Simulation summary

GGA-PBEsol predicts that Sn_{Pb} (6-fold site) in PbS (P21/m, monoclinic) (1-in-16 replacement) has a substitution energy E_sub of 0.1 eV.
optB88-vdW predicts that CaRuO3 (Cmcm) has a density of states N(E) averaged over approximately E_F ± 0.4 eV of 0.739 states/eV per atom.
GGA-PBEsol predicts that NaCl-type BiY has a longitudinal wave speed c_L in a polycrystal of 3.592 km/s, a polycrystalline transverse sound velocity of 2.048 km/s and a Debye temperature (elastic) of 217.2 K.
HISS predicts that Rh_{Ir} in Co3Ir3W2 (P-6m2, hexagonal) (11.1% Rh-doped) has a density of states N(E) averaged over approximately E_F ± 0.4 eV of 0.261 states/eV per atom, a spin polarization near the Fermi level of 3.46 %, a total magnetic moment per cell of 15.51 Bohr magnetons and a maximum local spin moment of 2.058 Bohr magnetons.
HISS predicts that the Rh2Y2Zn(010) surface (Immm, orthorhombic) (d_slab = 11.6 Å) has a calculated band-gap energy of 0.0 eV.
HISS gives the In3Rh2Sc3(10-10) surface (P-62m, hexagonal) (d_slab = 19.2 Å) (remark: doubtful: it includes the strain energy of another functional's geometry) a γ_surf of 1.5 J m-2.
GGA-PBEsol gives a (110) film of Sr2PdAg (about 13 Å thick, with Au for the outermost Ag) (remark: doubtful) a density of states N(E) averaged over approximately E_F ± 0.2 eV of 0.534 states/eV per atom.
r²SCAN gives the Ga6Mg5Zn(001) surface (Immm, orthorhombic) (d_slab = 6.3 Å) a density of states N(E) averaged over approximately E_F ± 0.2 eV of 0.432 states/eV per atom.